Calculated properties

| Compound | Symmetry | Functional | Total magnetic moment per atom [μB/atom] |
|---|---|---|---|
| LiBe2B2 | I41/amd | DFT (PBEsol) | 0.00 |